Calculated properties

When AlHg2LiSe4 in #82 is calculated with TASK, the average electron effective mass is 0.23 mₑ.